Simulation summary

Formula, Symmetry, Theory, E_f [eV atom⁻¹]
La2CoGe3, #191, r2SCAN, -0.7
Ba3ScTe2O9, P-3m1, r2SCAN, -2.4